r²SCAN+rVV10 gives the reaction O-H* + SiH3(NiPr2) → O-SiH3* + HNiPr2 (first ligand exchange) on dried amorphous SiO2, with strained, exposed Si and 1.4 free OH per nm² (1.45 nm² cell) (remark: one patch of a glass that a learned potential made) a highest occupied level of the slab (after the step, with any gaseous product gone, relative to vacuum) of -7.93 eV, a lowest unoccupied level of the slab (after the step, with any gaseous product gone, relative to vacuum) of -2.14 eV and a change in the cell's outward dipole (after the step, with any gaseous product gone, from the surface before the step) of 0.03 e Å.